First-principles data

crystal, functional, remark, standard deviation over sites at the top of the valence band of the transition level (+2/0) [eV], standard deviation over sites at the top of the valence band of the transition level above valence band (+2/0) [eV]
self-trapped holes (a peroxide at charge +2) in amorphous In-Ga-Zn oxide (In:Ga:Zn = 1:4:1), HISS, "a learned potential made the glass; not checked against measurements, and a related check on crystals missed", 0.23, 0.27